DFT results

Q: What does HSE06-D3(BJ) on r²SCAN+rVV10 geometries give for a stack of α-In2Se3 (fourfold side down), α-In2Se3 (fourfold side down) and α-In2Se3 (fourfold side up) (bottom to top) in AbBcA CaAbC BaCcB stacking (stacking sequence read from the bottom up, capital letters denote anions) (remark: not checked against measurements; rough, as the gap is nearly or fully closed)?
A: The electrostatic potential of the top vacuum region relative to the bottom one is -1389.5 mV and the out-of-plane dipole moment per unit area P_2D (positive upward) is -12.303 pC/m.

Task: estimate the HSE06-D3(BJ) on r²SCAN+rVV10 geometries result for a 0°-aligned HfS₂-on-GaS heterobilayer in the AbbA CaB registry (sites labeled bottom to top, uppercase for anions and lowercase for cations, strained to the same lattice parameter) (remark: not checked against measurements).
Answer: electrostatic potential of the top vacuum region relative to the bottom one 34.2 mV

Task: estimate the HSE06-D3(BJ) on r²SCAN+rVV10 geometries result for an antiparallel bilayer of PtSe2 on SnS2 midway between AbC AcB and AbC BaC stacking (sites labeled bottom to top, uppercase for anions and lowercase for cations, strained to the same lattice parameter) (remark: not checked against measurements).
Answer: electrostatic potential of the top vacuum region relative to the bottom one -44.7 mV

Task: estimate the HSE06-D3(BJ) on r²SCAN+rVV10 geometries result for a 5-layer stack of WS2 in AbA BcB CaC BcB CbC stacking (stacking sequence read from the bottom up, capital letters denote anions) (remark: not checked against measurements).
Answer: electrostatic potential of the top vacuum region relative to the bottom one -48.5 mV and out-of-plane dipole moment per unit area P_2D (positive upward) -0.429 pC/m

Q: What does HSE06-D3(BJ) on r²SCAN+rVV10 geometries give for a bilayer of H-MoSTe (Te-Mo-S from the bottom) on WSe2 midway between AbA BcB and AbA CaC stacking (sites labeled bottom to top, uppercase for anions and lowercase for cations, strained to the same lattice parameter) (remark: not checked against measurements)?
A: The electrostatic potential of the top vacuum region relative to the bottom one is -1539.0 mV.

Task: estimate the rev-vdW-DF2 result for untwisted double-layer MoSe₂ with staggered AbA BcB stacking order (-1% in-plane biaxial strain, sites labeled bottom to top, uppercase for anions and lowercase for cations) (remark: not checked against measurements).
Answer: electrostatic potential of the top vacuum region relative to the bottom one -50.8 mV, ω_shear (rigid layers) 17.6 cm-1, ω_LBM (rigid layers) 29.4 cm-1, valence-band splitting Δ_v(K) between the two highest bands 55 meV and interlayer electrostatic potential difference (top minus bottom, averaged over each layer's atoms) -47.9 mV

Q: What does HSE06-D3(BJ) on r²SCAN+rVV10 geometries give for a bilayer of MoSSe (S-Mo-Se from the bottom) in AbA BaB stacking (stacking sequence read from the bottom up, capital letters denote anions) (remark: not checked against measurements)?
A: The electrostatic potential of the top vacuum region relative to the bottom one is 1499.5 mV.

Task: estimate the HSE06-D3(BJ) on r²SCAN+rVV10 geometries result for 1L-MoSe₂/1L-WSe₂/1L-MoSe₂ (AbA CaC AbA) (sites labeled bottom to top, uppercase for anions and lowercase for cations, strained to the same lattice parameter) (remark: not checked against measurements).
Answer: electrostatic potential of the top vacuum region relative to the bottom one 0.0 mV and out-of-plane dipole moment per unit area P_2D (positive upward) 0.000 pC/m

Q: What does HSE06-D3(BJ) on r²SCAN+rVV10 geometries give for a parallel bilayer of Bi2Se3 on InSe in AbbA CaBcA stacking (sites labeled bottom to top, uppercase for anions and lowercase for cations, strained to the same lattice parameter) (remark: not checked against measurements; rough at this method's coarser settings)?
A: The electrostatic potential of the top vacuum region relative to the bottom one is 7.0 mV.

Q: What does optB86b-vdW give for 2L InSe in the parallel AbbA BccB structure (at 4 GPa vertical pressure, sites listed from the bottom up, capitals for anions) (remark: not checked against measurements)?
A: The electrostatic potential of the top vacuum region relative to the bottom one is -15.8 mV, the ω_shear (rigid layers) is 23.7 cm-1, the ω_LBM (rigid layers) is 41.3 cm-1 and the interlayer electrostatic potential difference (top minus bottom, averaged over each layer's atoms) is -15.7 mV.

Task: estimate the HSE06-D3(BJ) on r²SCAN+rVV10 geometries result for untwisted double-layer MoS₂ with staggered AbA BcB stacking order (+2% in-plane biaxial strain, sites labeled bottom to top, uppercase for anions and lowercase for cations) (remark: not checked against measurements).
Answer: electrostatic potential of the top vacuum region relative to the bottom one -55.5 mV

Q: What does rev-vdW-DF2 give for 2L HfSe₂ with antiparallel AbC-AcB stacking order (at 1 GPa vertical pressure, sites listed from the bottom up, capitals for anions) (remark: not checked against measurements)?
A: The electrostatic potential of the top vacuum region relative to the bottom one is 91.7 mV, the ω_shear (rigid layers) is 14.2 cm-1, the ω_LBM (rigid layers) is 33.2 cm-1 and the interlayer electrostatic potential difference (top minus bottom, averaged over each layer's atoms) is 76.5 mV.

Q: What does rev-vdW-DF2 give for a parallel bilayer of WSi2N4 on MoSi2N4 in AbBcBbA BcCaCcB stacking (sites labeled bottom to top, uppercase for anions and lowercase for cations, strained to the same lattice parameter) (remark: not checked against measurements)?
A: The electrostatic potential of the top vacuum region relative to the bottom one is 138.8 mV, the ω_shear (rigid layers) is 16.2 cm-1 and the ω_LBM (rigid layers) is 30.0 cm-1.

Q: What does HSE06-D3(BJ) on r²SCAN+rVV10 geometries give for untwisted double-layer WSe₂ with staggered AbA BcB stacking order (stacking sequence read from the bottom up, capital letters denote anions) (remark: not checked against measurements)?
A: The electrostatic potential of the top vacuum region relative to the bottom one is -44.7 mV.

Task: estimate the rev-vdW-DF2 result for an antiparallel bilayer of PtS2 in AbC AcB stacking (at +2% biaxial strain, sites lettered from the bottom, anions in capitals) (remark: not checked against measurements).
Answer: electrostatic potential of the top vacuum region relative to the bottom one 105.1 mV, ω_shear (rigid layers) 20.7 cm-1, ω_LBM (rigid layers) 31.9 cm-1 and interlayer electrostatic potential difference (top minus bottom, averaged over each layer's atoms) 96.9 mV

Task: estimate the HSE06-D3(BJ) on r²SCAN+rVV10 geometries result for a parallel bilayer of SnS2 on ZrS2 midway between AbC AbC and AbC BcA stacking (sites labeled bottom to top, uppercase for anions and lowercase for cations, strained to the same lattice parameter) (remark: not checked against measurements).
Answer: electrostatic potential of the top vacuum region relative to the bottom one -2.2 mV

Task: estimate the HSE06-D3(BJ) on r²SCAN+rVV10 geometries result for a parallel bilayer of PtS2 on HfS2 in AbC CaB stacking (sites labeled bottom to top, uppercase for anions and lowercase for cations, strained to the same lattice parameter) (remark: not checked against measurements).
Answer: electrostatic potential of the top vacuum region relative to the bottom one 53.2 mV

Q: What does rev-vdW-DF2 give for a parallel bilayer of PtS2 on H-MoTe2 midway between AbA BcA and AbA CaB stacking (sites labeled bottom to top, uppercase for anions and lowercase for cations, strained to the same lattice parameter) (remark: not checked against measurements)?
A: The electrostatic potential of the top vacuum region relative to the bottom one is -327.9 mV.

Task: estimate the rev-vdW-DF2 result for a bilayer van der Waals heterostructure of ZrS₂ on H-MoTe₂ in the antiparallel AbA AcB configuration (sites labeled bottom to top, uppercase for anions and lowercase for cations, strained to the same lattice parameter) (remark: not checked against measurements; rough, as the gap is nearly or fully closed).
Answer: electrostatic potential of the top vacuum region relative to the bottom one -455.6 mV

Task: estimate the rev-vdW-DF2 result for a bilayer of WSSe (S-W-Se from the bottom) on MoSSe (Se-Mo-S from the bottom) in AbA CbC stacking (sites labeled bottom to top, uppercase for anions and lowercase for cations, strained to the same lattice parameter) (remark: not checked against measurements).
Answer: electrostatic potential of the top vacuum region relative to the bottom one 20.0 mV, ω_shear (rigid layers) 15.8 cm-1 and ω_LBM (rigid layers) 28.3 cm-1

Task: estimate the HSE06-D3(BJ) on r²SCAN+rVV10 geometries result for an antiparallel bilayer of SnSe2 on GaSe in AbbA CbA stacking (sites lettered from the bottom, anions in capitals, strained to a common lattice) (remark: not checked against measurements).
Answer: electrostatic potential of the top vacuum region relative to the bottom one -29.3 mV

Q: What does HSE06-D3(BJ) on r²SCAN+rVV10 geometries give for an antiparallel bilayer of GaS on H-MoTe2 in AbA CbbC stacking (sites labeled bottom to top, uppercase for anions and lowercase for cations, strained to the same lattice parameter) (remark: not checked against measurements)?
A: The electrostatic potential of the top vacuum region relative to the bottom one is 42.9 mV.

Q: What does HSE06-D3(BJ) on r²SCAN+rVV10 geometries give for bilayer H-MoSTe (top, Te-Mo-S upward)/MoSe₂ (bottom) with stacking order AbA CbC (sites labeled bottom to top, uppercase for anions and lowercase for cations, strained to the same lattice parameter) (remark: not checked against measurements)?
A: The electrostatic potential of the top vacuum region relative to the bottom one is -1477.8 mV.

Q: What does HSE06-D3(BJ) on r²SCAN+rVV10 geometries give for bilayer H-MoTe₂ at 0° twist with the stacking sequence AbA BcB (at 0.5 GPa vertical pressure, sites listed from the bottom up, capitals for anions) (remark: not checked against measurements)?
A: The electrostatic potential of the top vacuum region relative to the bottom one is -60.1 mV.

Task: estimate the HSE06-D3(BJ) on r²SCAN+rVV10 geometries result for a bilayer of α-In2Se3-type In2S3 (fourfold side down) in AbBcA BaAcB stacking (stacking sequence read from the bottom up, capital letters denote anions) (remark: not checked against measurements; a layer's own planes slip at some shifts, so it may keep its form only by symmetry).
Answer: electrostatic potential of the top vacuum region relative to the bottom one -3400.8 mV

Task: estimate the rev-vdW-DF2 result for a parallel bilayer of boron phosphide on MoS2 in AbA Bc stacking (sites labeled bottom to top, uppercase for anions and lowercase for cations, strained to the same lattice parameter) (remark: not checked against measurements).
Answer: electrostatic potential of the top vacuum region relative to the bottom one 250.0 mV, ω_shear (rigid layers) 30.0 cm-1 and ω_LBM (rigid layers) 60.4 cm-1

Q: What does rev-vdW-DF2 give for a bilayer van der Waals heterostructure of SnS₂ on H-MoTe₂ in the antiparallel AbA AcB configuration (sites labeled bottom to top, uppercase for anions and lowercase for cations, strained to the same lattice parameter) (remark: not checked against measurements; rough, as the gap is nearly or fully closed)?
A: The electrostatic potential of the top vacuum region relative to the bottom one is -216.1 mV.

Q: What does HSE06-D3(BJ) on r²SCAN+rVV10 geometries give for a MoSSe-on-WSe₂ heterobilayer in AbA BaB registry (Se-Mo-S with Se at the interface) (sites labeled bottom to top, uppercase for anions and lowercase for cations, strained to the same lattice parameter) (remark: not checked against measurements)?
A: The electrostatic potential of the top vacuum region relative to the bottom one is -797.3 mV.

Task: estimate the optB86b-vdW result for a parallel bilayer of WSi2N4 in AbBcBbA BcCaCcB stacking (sites lettered from the bottom, anions in capitals) (remark: not checked against measurements).
Answer: electrostatic potential of the top vacuum region relative to the bottom one 141.0 mV, ω_shear (rigid layers) 15.0 cm-1, ω_LBM (rigid layers) 27.5 cm-1 and interlayer electrostatic potential difference (top minus bottom, averaged over each layer's atoms) 137.4 mV

Q: What does optB86b-vdW give for an antiparallel bilayer of ZrSe2 in AbC AcB stacking (sites lettered from the bottom, anions in capitals) (remark: not checked against measurements)?
A: The electrostatic potential of the top vacuum region relative to the bottom one is 88.5 mV, the ω_shear (rigid layers) is 13.5 cm-1, the ω_LBM (rigid layers) is 32.0 cm-1 and the interlayer electrostatic potential difference (top minus bottom, averaged over each layer's atoms) is 75.6 mV.

Q: What does rev-vdW-DF2 give for a bilayer van der Waals heterostructure of MgCl₂ on H-MoTe₂ in the antiparallel AbA AcB configuration (sites labeled bottom to top, uppercase for anions and lowercase for cations, strained to the same lattice parameter) (remark: not checked against measurements)?
A: The electrostatic potential of the top vacuum region relative to the bottom one is 104.2 mV.

Q: What does optB86b-vdW give for a parallel bilayer of HfSe2 on ZrSe2 in AbC CaB stacking (sites lettered from the bottom, anions in capitals, strained to a common lattice) (remark: not checked against measurements)?
A: The electrostatic potential of the top vacuum region relative to the bottom one is 50.0 mV.